Calculated properties

According to r2SCAN shifted to the HSE06 gap, V2Rb2Cs2O7 (space group C2/m) has an onset of direct absorption at 1 per μm of 5.24 eV, a calculated onset above band gap of 0.12 eV, an onset of direct absorption at 10 per μm of 5.29 eV, a direct absorption at 589 nm of 0.00 per μm and an efficiency of an ideal solar cell 0.5 μm thick by direct absorption of 0.0 %.

According to r2SCAN+rVV10, YPSe2S2 (space group P-1) has an electrons per atom (filled shells, Y 4d) of 1.7, an electrons per atom (filled shells, P 3p) of 2.9, an electrons per atom (filled shells, Se 4p) of 4.5, a band centre from the valence band top (filled shells, Se 4p) of -1.98 eV, an electrons per atom (filled shells, S 3p) of 4.5 and a band centre from the valence band top (filled shells, S 3p) of -2.38 eV.